orthorhombic chromium(IV) oxide in #59 by r2SCAN+rVV10 fit to orders, Monte Carlo → magnetic ordering temperature from energy mapping 719 K
rhombohedral GdBrCl in #160 by r2SCAN+rVV10 fit to orders, Monte Carlo → magnetic ordering temperature from energy mapping 332 K
trigonal CrSeI in #156 by r2SCAN+rVV10 fit to orders, Monte Carlo → magnetic ordering temperature from energy mapping 249 K
rhombohedral GdHBr in #166 by r2SCAN+rVV10 fit to orders, Monte Carlo → magnetic ordering temperature from energy mapping 47 K
orthorhombic chromium thiobromide in #59 by r2SCAN+rVV10 fit to orders, Monte Carlo → magnetic ordering temperature from energy mapping 172 K